Computed values

compound  symmetry  case  functional  remark  result
BaSrZrTiO6  F-43m  -  DFT-PBEsol  -  elastic Debye temperature 585.5 K
Na5BrI4 (001) surface  I4/mmm  15.8 Å thin film  DFT-HSE06  -  theoretical band gap 4.74 eV
Rh2O3 (010) surface  Pbcn  7.7 Å thin film  r2SCAN+SOC  -  work function 5.56 eV
Hf5MoFe4 (110) surface  P4/mmm  4.4 Å thin film  r2SCAN+rVV10  -  density of states within about 0.2 eV of the Fermi level 1.036 states/eV per atom
LaPd4Sn2 (101) surface  I4/mcm  5.8 Å thin film  DFT-r2SCAN  -  surface energy 1.09 J/m²
HfPtSi2  Pmn21  (010) surface, 11.4 Å film  DFT-r2SCAN  -  work function 3.94 eV
BaGeAs (11-20) surface  P-6m2  4.6 Å thin film  DFT (LDA)  -  theoretical band gap 0.00 eV
MgPb4S4Se  C2/m  -  DFT-HSE06  -  volume 25.6 Å³ per atom
Mg2AgGeTe4  I-42m  Ga substituting for Ge, 1 in 5  DFT-PBEsol  -  density of states within about 0.4 eV of the Fermi level 0.245 states/eV per atom
V7Sn  I4/mmm  Cr substituting for V (8-fold site), 1 in 28  r2SCAN+SOC  -  density of states within about 0.4 eV of the Fermi level 1.083 states/eV per atom
Hf3C2Sb  P63/mmc  neutral native carbon interstitial, 36-atom simulation cell  DFT-r2SCAN  -  largest shift of a host atom 0.194 Å
RhNiCu6  P4/mmm  iron replacing copper (next to 8 Cu and 4 Rh), 1 out of 24  DFT-r2SCAN  -  lattice constant a 3.582 Å; lattice constant c 7.285 Å; mean distance from the doped site to its 12 nearest neighbours 2.578 Å; change in volume per atom 0.320 %
La3Fe2Cu2Si4  Immm  neutral copper on the lanthanum site (15-fold site), 33-atom simulation cell  GAM  -  density of states within about 0.4 eV of the Fermi level 0.727 states/eV per atom
GeRhTe3  -  neutral Rh vacancy in a sheet, 30-atom cell  EV93  doubtful: a missing or small moment may come from starting with too little spin, or none  work function 4.57 eV
Ni6SiSb  P4/mmm  -  DFT-PBEsol  -  density of states within about 0.4 eV of the Fermi level 0.633 states/eV per atom
Ca5S4Se  C2/m  -  PET-OMat-S (machine-learned potential)  -  volume 24.0 Å³ per atom
CsRbBi2S4 (100) surface  C2  11.8 Å thin film  DFT (LDA)  -  ionization potential 4.95 eV
Al2PAs  P4/mmm  -  DFT-HSE06  -  theoretical band gap 0.00 eV
SrNiCu2 (11-20) surface  R-3m  8.2 Å thin film  DFT-r2SCAN  -  work function 3.41 eV
Hf3Te2  I4/mmm  Mg substituting for Hf (13-fold site), 1 in 15  rVV10  -  substitution energy 0.72 eV
Nb5C2  C2/c  -  DFT-r2SCAN  -  shortest distance between two atoms 2.168 Å
Bi4S2TeSeCl4  Cm  -  DFT-r2SCAN  doubtful: it includes the strain energy of another functional's geometry  energy of formation -0.73 eV per atom
CoPt5Ni6  Immm  (001) surface, 16.8 Å film  DFT-r2SCAN  -  mean distance to the nearest neighbour 2.538 Å; distance between the film's outermost nuclei 15.07 Å; shortest distance between two atoms 2.435 Å
Co2Rh4Ni5  P-1  -  DFT-HSE06  doubtful  net moment 1.08 μB per atom
YPtSi  Pnma  neutral native yttrium interstitial, 24-atom supercell, elemental reference states  TPSS  doubtful: it includes the strain energy of another functional's geometry  defect formation energy 4.64 eV
TiRhAs  -  (110) film, roughly 8 angstroms thick, using the ordered phase's crystallographic axes, outermost arsenic atoms replaced by antimony  DFT-PBEsol  -  mean distance to the nearest neighbour 2.488 Å; height between the outermost atoms 6.930 Å; distance from a replaced site to the nearest atom of the rest of the film 2.697 Å
Hf2CSn  R-3m  V substituting for Hf, 1 in 14  DFT-r2SCAN  -  substitution energy 1.24 eV
W2Mo3AlN6  P3m1  neutral molybdenum vacancy (site 3 of 3), 48-atom supercell, elemental reference states  DFT-PBEsol  -  defect formation energy 2.53 eV
Ti2IrPtCu2Al2  P-4m2  silicon replacing aluminum, 1 out of 8  r2SCAN+rVV10  -  density of states within about 0.4 eV of the Fermi level 0.464 states/eV per atom
MgSc2Zn  P4mm  aluminum replacing zinc, 1 out of 8  DFT-HSE06  -  density of states within about 0.4 eV of the Fermi level 0.629 states/eV per atom
ZrTi6Ge4 (0001) surface  R-3m  21.1 Å thin film  DFT-r2SCAN  -  mean distance to the nearest neighbour 2.689 Å; distance between the film's outermost nuclei 19.69 Å; shortest distance between two atoms 2.661 Å
CsRbMgCrH6  P3m1  -  DFT-HSE06  -  theoretical band gap 2.00 eV